Computed values

[PBEsol] Ge6Si5C3 [Cm], -2% uniaxial strain along [001]: volume = 16.5 Å³ per atom
[PBEsol] tetragonal CuCd5 [P4/mmm, tetragonal]: volume = 19.1 Å³ per atom
[PBEsol] orthorhombic CdAu2GeS4 [Amm2, orthorhombic]: volume = 22.4 Å³ per atom
[HSE06] monoclinic Ga2AlSn6N3 [C2/m, monoclinic]: volume = 18.9 Å³ per atom
[EAM (force field)] monoclinic AgPd5 [C2/m, monoclinic], -2% biaxial strain parallel to (001): volume = 14.7 Å³ per atom
[PET-OMat-S (machine-learned potential)] InMnOSe [P4/nmm]: volume = 22.5 Å³ per atom
[r2SCAN] tetragonal VNbO5 [P4/nmm, tetragonal]: volume = 13.4 Å³ per atom
[PBEsol] tetragonal FeRbCs2F6 [I4/m, tetragonal]: volume = 19.3 Å³ per atom
[SCAN+rVV10] tetragonal AlIrTiCa [P4/nmm, tetragonal]: volume = 16.9 Å³ per atom
[r2SCAN] monoclinic Ni7PdSi8 [Cm, monoclinic], +1% biaxial strain parallel to (010): volume = 12.3 Å³ per atom
[SevenNet-0 (machine-learned potential)] hexagonal Co3Ti3GeSi2 [P-6, hexagonal]: volume = 13.2 Å³ per atom
[PET-MAD-S 1.6 (machine-learned potential)] monoclinic Mg5CaSe6 [C2/m, monoclinic], +0.8% biaxial strain parallel to (100): volume = 21.7 Å³ per atom